Simulation summary

Formula & Symmetry & Functional & Vibrational contribution to the free energy at 50 K [meV per atom] & Vibrational contribution to the free energy at 100 K [meV per atom] & Vibrational contribution to the free energy at 200 K [meV per atom] & Vibrational contribution to the free energy at 298 K [meV per atom] & Vibrational contribution to the free energy at 600 K [meV per atom] & Vibrational contribution to the free energy at 1000 K [meV per atom] \\
\hline
KNaLaNbO$_{5}$ & P4/nmm & DFT (r2SCAN) & 56 & 53 & 41 & 20 & -82 & -274 \\
ScTe (scandium monotelluride) & P6$_{3}$/mmc & DFT (r2SCAN) & 25 & 20 & -2 & -36 & -184 & -439 \\
RhTe6Br3 & R-3c & r2SCAN+rVV10 & 19 & 12 & -17 & -57 & -226 & -509 \\
pyrite-type iridium dioxide & - & DFT (r2SCAN) & 81 & 80 & 74 & 62 & -9 & -155 \\
perovskite GdVO$_{3}$ & - & r2SCAN+U & 64 & 62 & 53 & 37 & -49 & -220 \\
double perovskite Nd$_{2}$MgIrO$_{6}$ & - & DFT (r2SCAN) & 62 & 60 & 50 & 33 & -58 & -234 \\
LiLa$_{2}$MoO$_{6}$ & P2$_{1}$/c & r2SCAN+U & 58 & 56 & 45 & 26 & -70 & -254 \\
SrRhGe$_{3}$ & I4mm & DFT (r2SCAN) & 26 & 21 & 0.0 & -33 & -178 & -429 \\
CuMn$_{2}$(PO$_{4}$)$_{2}$ & P$\bar{1}$ & r2SCAN+U & 85 & 83 & 75 & 60 & -18 & -174 \\
Sm$_{3}$ReO$_{7}$ & Amm2 & DFT (r2SCAN) & 59 & 57 & 45 & 26 & -72 & -257 \\
VFe$_{4}$AlSi$_{2}$ & R$\bar{3}$m & DFT (r2SCAN) & 57 & 57 & 50 & 35 & -49 & -217 \\
BiInS2 & R3m & r2SCAN+rVV10 & 21 & 14 & -14 & -54 & -219 & -497 \\